Simulation summary

Crystal, Space group, Functional, Energy of formation [eV/atom]
Th4OsRhTe2, "P2/m, no. 10", r²SCAN+rVV10, -1.06
Ti2Rh3, "I4/mmm, no. 139", r2SCAN, -0.76
Ca2MgRh3, "P6_3/mmc, no. 194", r2SCAN, -0.43
Sr2Ti2O5, "Pbam, no. 55", r²SCAN+U, -3.16